According to rVV10, Hf₂Ti₂SSe₇ (P3m1) (under biaxial strain of +1% in the (0001) plane) has a lowest optical phonon at the zone centre (negative if imaginary) of 16.60 cm⁻¹. According to r²SCAN, LaHgHfBi3 (P21/m) has a lowest optical phonon at the zone centre (negative if imaginary) of 25.42 cm⁻¹. At the SevenNet-0 (machine-learned potential) level, CdAl₂O₄ (cadmium aluminum oxide) (Pnma) shows a lowest optical phonon at the zone centre (negative if imaginary) of 65.41 cm⁻¹. At the r²SCAN level, ordered Ge₀.₅Si₂.₅N₄ (F-43m) (at p = 2 GPa) shows a lowest optical phonon at the zone centre (negative if imaginary) of 300.1 cm⁻¹, a mean lattice thermal conductivity at 300 K of 86.92 W/(m K) and a mean lattice thermal conductivity at 300 K with a single isotope of each element of 92.91 W/(m K). According to HSE, Zn₂Zr₃O₈ (zinc zirconium oxide) (C2/m) has a lowest optical phonon at the zone centre (negative if imaginary) of 81.13 cm⁻¹. According to PET-OMat-S (machine-learned potential), Ti2N (R-3m) has a lowest optical phonon at the zone centre (negative if imaginary) of 227.6 cm⁻¹. According to rVV10, Ta₂Te (tantalum telluride) (P4/nmm) has a lowest optical phonon at the zone centre (negative if imaginary) of 31.92 cm⁻¹. At the PET-OMAD-S+D3(BJ) (machine-learned potential) level, Ba₃As₂P (P-62m) shows a lowest optical phonon at the zone centre (negative if imaginary) of 68.69 cm⁻¹, a mean lattice thermal conductivity at 300 K of 2.620 W/(m K), a lattice thermal conductivity across the c axis at 300 K of 2.652 W/(m K), a lattice thermal conductivity along the c axis at 300 K of 2.557 W/(m K) and a mean lattice thermal conductivity at 300 K with a single isotope of each element of 2.625 W/(m K).